Q: What does DFT-HSE06 give for a (100) film of SrAuBi<sub>2</sub> (~7 Å thick, indexed on the ordered crystal's axes, outermost Sr replaced by Eu)?
A: The spin polarisation near the Fermi level is 8.47 % and the largest spin moment on one atom is 7.001 μB.

Q: What does DFT-r2SCAN give for Au<sub>4</sub>Ag<sub>2</sub>Cd<sub>3</sub> (C2/m, #12)?
A: The formation energy is -0.2 eV per atom.

Task: estimate the r²SCAN+D3(BJ) result for In2Sb4TeSe7 (Pm) (remark: doubtful: it includes the strain energy of another functional's geometry).
Answer: energy of mixing from InSb2Te4 and InSb2Se4 in the R-3m structure -4.240 meV/atom

Q: What does r²SCAN+rVV10+SOC give for LiLa<sub>2</sub>O<sub>3</sub>H (Immm, #71)?
A: The calculated widest gap near the Fermi level is 2.327 eV and the calculated gap between filled and empty levels is 2.327 eV.